Computed values

OFR2 gives Hf3TaO (space group Pm-3m) (+1.5% uniaxial strain along [110]) a DOS near E_F (about ±0.2 eV) of 0.485 states/eV per atom, a ΔE vs. the undeformed cell of 2.674 meV/atom and a tension-positive uniaxial stress of 3.295 GPa.

PBEsol predicts that Ruddlesden-Popper Ba2ZrO4 (space group I4/mmm) (remark: without LO-TO splitting) has a highest phonon wavenumber at q = 0 (without LO–TO splitting) of 532 1/cm.